Computed values

Crystal  Space group  Functional  Formation enthalpy [eV/atom]  measured
TiO  Fm-3m  PBEsol  -2.44  formation enthalpy = -2.69 eV/atom (cubic, 298 K)